Calculated properties

Calculations on ZnO:Mn (25 cat%), layered hexagonal structure with the layers fixed flat (zero stress, one Zn₃₆Mn₁₂O₄₈ special quasirandom structure (SQS)) with r2SCAN+rVV10 yield a mean qB(Zn) of 1.30 e, a mean qB(Mn) of 1.46 e and a mean qB(O) of -1.34 e.